Computed values

amorphous phase of In-Ga-Zn-O with 4:2:3 cation stoichiometry, O atom (bonded to 2 In, 1 Ga and 1 Zn; 3.08 Å from the defect) at an O vacancy with one H 2.2 Å away (charge -1; as H on metal; the missing O was bonded to 1 In, 1 Ga and 2 Zn; the metals nearest to the vacant site are Zn at 1.4 Å, Ga at 1.5 Å, Zn at 2.0 Å, In at 2.4 Å and Zn at 3.4 Å) by HSE06 on r²SCAN geometries (remark: such values missed their lab check; a learned potential made the glass; it may ionize in a larger cell; metals trap two of the electrons, and in HSE06 such forms are almost never as stable as charge +1) => ¹⁷O quadrupolar coupling constant C_Q -2.12 MHz
titanium nitride [Fm-3m, cubic], atomic copper adsorbed on the (100) surface, unreconstructed, with the step along [010], on the vicinal (501) surface with terraces 10.5 Å wide, one Cu per 8.4 Å of step, with Cu in the terrace's middle, bonded to 1 N of the terrace and 2 Ti of the terrace by DFT-PBEsol (remark: converged only to about 0.04 eV) => work function minus that of the bare surface 0.63 eV
α-AlF3 [R-3c], interstitial Pt by DFT-HSE06 (remark: this charge state isn't settled) => Pt–F nearest-neighbour bond length for charge +2 2.18 Å, Pt–F nearest-neighbour bond length for charge +1 2.15 Å, Pt–F nearest-neighbour bond length for charge 0 2.02 Å, Pt–Al nearest-neighbour bond length for charge -2 2.28 Å
H/1H-WS2 (one H atom, pristine free-standing monolayer) by transition-state theory on RPBE-D3(0) on r²SCAN+rVV10 geometries (remark: not checked against measurements; bonds of the sheet break open; the atom probably desorbs more easily than it passes; rough, by a factor of ten or more; no tunnelling) => log10 of the hopping rate in 1/s over the barrier through the sheet, from the landing position at 25 °C -2.1, log10 of the hopping rate in 1/s over the barrier through the sheet, from the landing position at 400 °C 6.4
HfZrO4 [Pc], N on O's site next to Ta on Hf's site, polar orthorhombic phase, Hf and Zr in alternate (001) planes, charge -1, spin 1/2, on the O site with 2 Hf and 2 Zr at a mean 2.19 Å, about C1 symmetry, nucleus: N with 1 Ta at 2.03 Å, 2 Zr at 2.09 to 2.19 Å and 1 Hf at 2.21 Å, part of the defect, 2.03 Å from the atom with the most spin by r²SCAN on HSE06 geometries => ¹⁴N NQCC 0.84 MHz, local spin population from Voronoi analysis 0.015 electrons
gaseous Co(CO)2(NO)(NMe3), name: dicarbonyl(nitrosyl)(trimethylamine)cobalt by PBE0-D3(BJ)//ωB97X-D3(BJ) (remark: not checked against measurements) => vertical ionisation energy (VIE) 7.22 eV, adiabatic IP 6.74 eV, adiabatic electron affinity (AEA) with the anion as a loose complex of fragments 0.71 eV, E(neutral) − E(anion) at the optimised anion geometry (weakly bound fragments) 1.68 eV
cubic scandium oxide [Ia-3, cubic], Au_{i} by r²SCAN with HSE06 band edges (remark: a lower state may be missing; spin-orbit coupling matters here, and is left out; less sure for a partly filled d or f shell; a charge may not be stable; an unsure finite-size correction; the carriers may be the host's own; the host's gap may be too narrow) => (4+/5+) defect level above the top of the valence band 0.20 eV, (4+/5+) defect level below the bottom of the conduction band 5.49 eV
the reaction Ir(CH2CCH2)* → Ir* + CH2CCH2* on Si-terminated IrSi(011) (axes b < a < c) precovered with 16.5 Si per nm², 1.57 nm² cell by harmonic transition-state theory on rev-vdW-DF2 (remark: this method missed its lab check on clean surfaces' barriers; the surface itself rearranges; the barrier may be too low, as DFT didn't follow the whole path) => log10 k_f(200 °C) in s⁻¹ 3.8, log10 k_f(300 °C) in s⁻¹ 5.6, log10 k_f(400 °C) in s⁻¹ 6.9, log10 of the backward rate constant in site⁻¹ s⁻¹ at 300 °C and unit coverages -6.9
gallium nitride, F_{i}–Mn_{Ga} pair, charge -1, spin 2, about Cs symmetry, nucleus: Mn with 1 F at 1.82 Å and 4 N at 1.95 to 2.08 Å, part of the defect and with the most spin by DD-PBE0 on HSE06 geometries (remark: not checked against measurements) => ⁵⁵Mn NQCC (eQV_zz/h) 22.3 MHz
am-Ga2O3, Ga atom (bonded to 5 O; 3.77 Å from the defect) at an O vacancy holding two H (charge +2; as one H on metal and a hydroxyl; the missing O was bonded to 3 Ga; nearest metals Ga at 1.8 Å, Ga at 1.8 Å, Ga at 2.3 Å, Ga at 2.9 Å and Ga at 3.3 Å) by DFT-r2SCAN (remark: such values missed their lab check; a learned potential made the glass) => C_Q(⁷¹Ga) -10.8 MHz, electric field gradient asymmetry parameter 0.41
O vacancy with extra NH, near the a-La2O3/a-SiO2 interface, 0.5 Å into the amorphous La2O3 from interface 1 by DFT-HSE06 (remark: one site in one model; not checked against measurements) => ΔE of passivation exchanging atoms with molecular N2 and H2 (negative means exothermic), E_F = midgap of amorphous La2O3 -2.48 eV, passivation energy, NH3 in and H2 out, exothermic < 0, Fermi level at amorphous La2O3 mid-gap -1.37 eV
hydroxylated alpha-Al2O3 (0001) carrying 15.3 × 10¹⁴ bridging OH/cm², band of the bend of OH bonded to two Al (mixed with the Mo-F stretch of F bonded to Mo; the 4th highest in wavenumber of 4 such; one mode per cell) at the reacting site before the step O-H* + O-MoF5* → (O)2MoF4* + HF (earlier: MoF6 binds at O-H and loses F as HF), 1.4 nm² cell by r²SCAN+rVV10 (remark: not checked against measurements; less sure, as it couples to atoms that were held) => I_IR per cell (E ⊥ surface) 0.5 km/mol